Computed values

crystal; symmetry; method; volume [Å³ per atom]
CHfZr; Imma; r²SCAN; 16.9